ZrC (space group No. 225), F bound to the C vacancy, F in 6-fold Zr coordination / r2SCAN (remark: not checked against measurements) / binding energy of interstitial fluorine to the vacancy excluding ZPE (positive for attraction): 4.25 eV / E_bind(F_i–vacancy) incl. ZPE (attraction positive): 4.26 eV